Calculated properties

SiC (silicon carbide) (#216), Nb substituting for Si at the Si core of a 90° Shockley partial, Burgers vector 1/6⟨112⟩, line along ⟨110⟩, glide plane (111), core structure: glide set, with the double-period reconstruction, one defect per 12.3 Å of line; r²SCAN; distance from Nb to its nearest atom (at the core, charge +1): 2.03 Å; Löwdin charge of Nb (at the core, charge +1): 1.22 e; distance of its best site from the core's centre (charge +1): 1.9 Å; excess Voronoi volume of its best site in the clean core (charge +1): 9.2 %
a-InGaO (In:Ga = 2:1), O atom (neighbours Ga at 1.89 Å (which has 4 O), Ga at 1.93 Å (4 O), In at 2.17 Å (5 O), In at 2.56 Å (5 O); 1.69 Å from the defect) at an O vacancy (charge +2; the missing O was bonded to 3 In and 1 Ga; nearest metals In at 2.1 Å, Ga at 2.1 Å, In at 2.4 Å, In at 2.7 Å and Ga at 3.1 Å), broadening = 1 eV, energy calibrated to expt. ZnO peak; r2SCAN with a full core hole (remark: such values missed their lab check; a learned potential made the glass); onset of the O K-edge absorption (where the cross-section reaches 0.25 Mb): 532.57 eV; centroid of the O K-edge absorption (over 528 to 548 eV): 538.59 eV; peak energy of the O K-edge absorption (1st of 3 peaks): 534.6 eV; peak energy of the O K-edge absorption (2nd of 3 peaks): 536.8 eV; peak energy of the O K-edge absorption (3rd of 3 peaks): 546.2 eV
amorphous In-Ga oxide (In:Ga = 1:1), Ga atom (bonded to 5 O at 1.83 to 2.10 Å), defect-free, quenched sample 6; LAK on r2SCAN geometries (remark: such values missed their lab check; a learned potential made the glass; the sign means little, as η is near 1); quadrupole coupling C_Q of ⁷¹Ga: -23.3 MHz
O dangling bond (backed by one Si) with added F near the interface of SiO2 on Si0.75Ge0.25(001) strained to Si, at a depth of 5.4 Å in amorphous SiO2 from interface 1; HSE06 (remark: one site in one model; has a partly filled orbital; the site was built around H, so may be tight; a lower structure may be missing; not checked against measurements); binding energy (positive if bound) relative to a free F atom (charge 0 before and after): 1.95 eV